DFT results

compound & case & theory & remark & result \\
\hline
bare W$_2$N(001) isostructural with tetragonal β-Mo$_2$N & reaction Ru(tmm)(CO)3 → C7H5O3Ru* + H* (by C-H scission, on the surface's metal atoms; Ru(tmm)(CO)3 = tricarbonyl(trimethylenemethane)ruthenium), simulation cell cross-section 1.46 nm² & rev-vdW-DF2//r2SCAN+rVV10 & r2SCAN+rVV10 missed its lab check on barriers; its electronic state is in doubt; the adsorbed molecule has a nearly broken bond; the slab has a lower form & E$_a$ from the adsorbed state 0.58 eV \\
bare cubic TaN(100), distorted & reaction MoO2Br2 → MoOBr2* + O*, simulation cell cross-section 1.54 nm² & r2SCAN+rVV10 & not checked against measurements; a structure isn't fully relaxed; other bonds change too; the ideal slab's distortion is peculiar to this cell; the product is barely a minimum & ΔE$_{rxn}$ (separated reactants → adsorbed products) -5.53 eV \\
clean tungsten (110) surface & reaction [C5H4N]* + Mo(cht)(CO)3 → [C5H4N]Mo(cht)(CO)2* + CO (Mo(cht)(CO)3 = tricarbonyl(cycloheptatriene)molybdenum) at a full inhibitor layer of pyridine (bound by pyridine → C5H4N* + ½ H2; 4.7 per nm²), simulation cell cross-section 1.48 nm² & rev-vdW-DF2//r2SCAN+rVV10 & not checked against measurements; a spectator ligand has slipped on or left its metal & ΔE$_{rxn}$ (separated reactants → adsorbed products) 1.89 eV; reaction energy including product desorption, relative to the separated reactants 2.04 eV \\
amorphous HfO2 with 6.7 OH per nm² & reaction O-H* + ZrCl4 → O-ZrCl3* + HCl at a full inhibitor layer of (dimethylamino)trimethylsilane (bound by SiMe3(NMe2) + H* → SiC3H9* + C2H7N; 2.5 per nm²), less one molecule per cell,, 1.19 nm² cell, gas at 10 Pa & transition-state theory on optB88-vdW//r2SCAN+rVV10 & not checked against measurements; one patch of a glass that a learned potential made; with estimated vibrations & activation energy of the reaction from the adsorbed state, from the local Arrhenius slope at 250 °C 0.78 eV; log10 of the forward rate constant from the adsorbed state (s⁻¹) at 250 °C 5.6; log10 of the backward rate constant (s⁻¹) at 250 °C 9.2; base-10 logarithm of the reactive sticking coefficient, 250 °C 0.0 \\
bare TiN(100) & (1,3-cyclohexadiene)(p-cymene)ruthenium adsorbed on a full inhibitor layer of butanethiol (bound by BuSH → C4H9S* + ½ H2; 5.6 per nm²), less one molecule per cell,, 1.78 nm² cell, gas at 10 Pa & transition-state theory on r2SCAN+rVV10 & not checked against measurements; the reference layer relaxed to a lower form; with estimated vibrations & log10(θ) at adsorption-desorption equilibrium for the intact molecule, 250 °C, reactions ignored -9.3 \\
clean copper (111) surface & reaction C6H9* + H2 → BuCCH + H* at a full inhibitor layer of 1-hexyne (bound by BuCCH → C6H9* + ½ H2; 6.1 per nm²), 1.48 nm² supercell, gas pressure 10 Pa & transition-state theory on rev-vdW-DF2//r2SCAN+rVV10 & r2SCAN+rVV10 missed its lab check on layers' densities and losses & Arrhenius activation energy of the gaseous product's desorption step, 250 °C 1.39 eV; log10 of the first-order rate constant for desorption of the gaseous product in s⁻¹ at 250 °C 6.5 \\
a-SiO$_2$ (4.1 OH/nm²) & reaction O-[C3H9Si]* + ZrCp(NMe2)3 → O-Zr(C5H5)(NMe2)2* + [C3H9Si]NMe2 (ZrCp(NMe2)3 = (cyclopentadienyl)tris(dimethylamido)zirconium) at a full inhibitor layer of (dimethylamino)trimethylsilane (bound by SiMe3(NMe2) + H* → SiC3H9* + C2H7N; 2.8 per nm²), less one molecule per cell,, 1.45 nm² supercell, gas pressure 10 Pa & transition-state theory on HSE06-D3(BJ)//r2SCAN+rVV10 & not checked against measurements; a higher saddle may lie on the way; from a constrained structure, not a true saddle; one patch of a glass that a learned potential made; the slab has a lower form; with estimated vibrations & log10 of the forward rate constant from the adsorbed state (s⁻¹) at 250 °C -17.1 \\
hydroxylated monoclinic ZrO2(-111), with 4.5 bridging OH per nm² & reaction Ru(C6H6)(chd) → Ru(C6H6)* + chd (Ru(C6H6)(chd) = (benzene)(1,3-cyclohexadiene)ruthenium), 1.33 nm² cell, gas at 10 Pa & transition-state theory on r2SCAN+rVV10 & this method missed its lab check on sticking probabilities; a lower path may exist & log10(r$_{net}$ / s⁻¹) per site at 150 °C, competing reactions neglected -15.3; log10(r$_{net}$ / s⁻¹) per site at 250 °C, competing reactions neglected -12.6; log10(r$_{net}$ / s⁻¹) per site at 350 °C, competing reactions neglected -10.8; log10(r$_{net}$ / s⁻¹) per site at 450 °C, competing reactions neglected -9.4 \\
bare Mo(110) & reaction Ta(NtBu)(NMe2)3 → C10H26N4Ta* + H* (by C-H scission; Ta(NtBu)(NMe2)3 = (tert-butylimido)tris(dimethylamido)tantalum) at a full inhibitor layer of (dimethylamino)trimethylsilane (bound by SiMe3(NMe2) → SiC5H14N* + ½ H2; 2.0 per nm²), 1.54 nm² cell & r2SCAN+rVV10 & - & q$_B$(reacting Mo, TS) from Bader charge analysis 0.16 e; q$_B$(reacting C, TS) from Bader charge analysis 0.29 e; q$_B$(reacting H, TS) from Bader charge analysis -0.31 e \\
clean ruthenium (0001) surface & reaction [C6H5FN]* + Ru(tmm)(CO)3 → [C6H5FN]Ru(tmm)(CO)2* + CO (Ru(tmm)(CO)3 = tricarbonyl(trimethylenemethane)ruthenium) at a full inhibitor layer of FC6H4NH2 (bound by FC6H4NH2 → C6H5NF* + ½ H2; 2.5 per nm²), simulation cell cross-section 1.57 nm² & rev-vdW-DF2//r2SCAN+rVV10 & not checked against measurements & ΔE$_{rxn}$ (separated reactants → adsorbed products) -1.03 eV; reaction energy including product desorption, relative to the separated reactants 0.77 eV \\
clean iridium (111) surface & reaction HfCp(NMe2)3 → Hf(NMe2)3* + C5H5* (HfCp(NMe2)3 = (cyclopentadienyl)tris(dimethylamido)hafnium), simulation cell cross-section 1.02 nm² & rev-vdW-DF2//r2SCAN+rVV10 & r2SCAN+rVV10 missed its lab check on barriers; crowded by its periodic images; the adsorbed molecule has a nearly broken bond & E$_a$ from the adsorbed state 1.79 eV \\
(0001)-oriented β-Si$_3$N$_4$ surface functionalized with chlorine at 6.0 atoms/nm² and NH at 6.0 groups/nm² & reaction Cl* + Hf(NMe2)4 → NMe2* + HfCl(NMe2)3 (Hf(NMe2)4 = tetrakis(dimethylamido)hafnium), simulation cell cross-section 1.50 nm² & r2SCAN+rVV10 & - & d$_{TS}$(Hf–Cl) of the bond formed in the reaction 2.73 Å; d$_{TS}$(N–Si) of the bond formed in the reaction 2.37 Å; d$_{TS}$(Cl–Si) of the bond cleaved in the reaction 2.32 Å; d$_{TS}$(Hf–N) of the bond cleaved in the reaction 2.22 Å; lower bound for the imaginary normal-mode frequency of the first-order saddle point 58 cm⁻¹; zero-point correction to the TS energy referenced to the separated reactants 0.15 eV \\